DFT results

RPBE run on cubic K2SnBr6 (#225), (110)-plane biaxial strain: -1% finished: E_strain = 0.514 meV/atom, ⟨σ_∥⟩ (tension positive) = -0.227 GPa
PBEsol run on tetragonal BaTiO3, (100)-plane biaxial strain: +1.5% finished: E_strain = 3.754 meV/atom, ⟨σ_∥⟩ (tension positive) = 3.334 GPa
PET-OMat-S (machine-learned potential) run on cubic barium copper tungsten oxide Ba2CuWO6 (#225), sheared by +1.2% between the [110] and [001] axes finished: E_strain = 0.482 meV/atom, tangential stress = 0.920 GPa
PET-OMat-S (machine-learned potential) run on monoclinic tungsten molybdenum chromium nitride WMo6CrN8 (#6), (001)-plane biaxial strain: -1% finished: E_strain = 4.283 meV/atom, ⟨σ_∥⟩ (tension positive) = -7.064 GPa
WC run on orthorhombic ordered Hf0.5Zr0.5O2 (#65), uniaxial [100] strain of +1% finished: E_strain = 1.496 meV/atom, longitudinal stress in uniaxial tension (+) or compression (−) = 3.811 GPa
Stillinger-Weber (force field) run on monoclinic ordered Cd0.625Hg0.375Te (#6), (010)-plane biaxial strain: -1.5% finished: E_strain = 3.396 meV/atom, ⟨σ_∥⟩ (tension positive) = -1.077 GPa
PBEsol run on NaBiS2 (R-3m), +2.25% biaxial strain in the (0001) plane finished: E_strain = 6.502 meV/atom, ⟨σ_∥⟩ (tension positive) = 2.025 GPa
PBEsol run on rhombohedral ordered Sn0.75Ge0.25Te (#160), (10-10)-plane biaxial strain: +1.2% finished: E_strain = 1.592 meV/atom, ⟨σ_∥⟩ (tension positive) = 0.774 GPa
PBEsol run on orthorhombic ordered AlAs0.75Sb0.25 (#25), (100)-plane biaxial strain: -2.4% finished: E_strain = 12.13 meV/atom, ⟨σ_∥⟩ (tension positive) = -3.342 GPa
Buckingham (force field) run on anatase TiO2, (100)-plane biaxial strain: -0.8% finished: E_strain = 1.845 meV/atom, ⟨σ_∥⟩ (tension positive) = -3.324 GPa
PBE run on orthorhombic ordered Si0.5Sn0.5 (#44), +2.4% equibiaxial strain in (001), other strain components zero finished: E_strain = 11.74 meV/atom, ⟨σ_∥⟩ (tension positive) = 2.678 GPa
PET-MAD-S 1.6 (machine-learned potential) run on orthorhombic ordered W0.6Mo0.4Si2 (#69), uniaxial [100] strain of +1.5% finished: E_strain = 3.901 meV/atom, longitudinal stress in uniaxial tension (+) or compression (−) = 6.278 GPa